Calculated properties

Crystal & System & Method & Farthest excursion of the struck atom (after a recoil of 32.6 eV) [Å] & Farthest excursion of the struck atom (after a recoil of 35.7 eV) [Å] \\
\hline
MoS$_2$ (molybdenum(IV) sulfide) & S knock-on, 2H, atom with 3 Mo neighbours, 150-atom supercell, 0 K, lattice constants from r2SCAN+rVV10, PKA direction ≈3° from [0001], 47° from the direction to a bonded neighbour, path passing 0.2 Å from the S atom 3.1 Å along it & r2SCAN molecular dynamics & 3.98 & 4.32 \\